DFT results

amorphous In-Ga-Zn oxide (In:Ga:Zn = 1:3:2), In atom (bonded to 5 O and 1 H; to 6 O without the defect; 1.81 Å from the defect) at interstitial H (charge -1; as H on metal; nearest metals Zn at 1.7 Å, In at 1.8 Å, Ga at 2.8 Å, In at 3.2 Å and Zn at 3.2 Å)
functional: HSE06 on r2SCAN geometries
remark: such values missed their lab check, which had only other elements; a learned potential made the glass; the structure isn't a minimum in HSE06; usually not the lowest form at this charge
quadrupole coupling constant C_Q of ¹¹⁵In: 310 MHz